compound & space group & system & method & surface energy [J/m2] \\
\hline
Hf2ZrOs4Ir2Al2Si & P-3m1 & (10-14) surface & r²SCAN & 2.50 \\